Simulation summary

When interstitially incorporated Ge in amorphous TiO2 (charge +2, mean over cells' lowest sites) is calculated with DFT (r2SCAN) (remark: a learned potential made the glass), the atoms-in-molecules (AIM) charge on Ge is 1.40 e and the total spin magnetic moment is 0.0 Bohr magnetons.

When the Si-Ga pair (Si_Ge–Ga_Ge) in Ge-I (at the measured lattice, charge -1) is calculated with DFT (r2SCAN), the Ge Bader charge averaged over 3 atoms located 3.0 Å from the center of the defect is -0.11 e, the Ge Bader charge averaged over 3 atoms located 3.1 Å from the center of the defect is -0.09 e, the Ge Bader charge averaged over 4 atoms located 4.1 Å from the center of the defect is -0.01 e and the Ge Bader charge averaged over 5 atoms located 4.2 Å from the center of the defect is -0.01 e.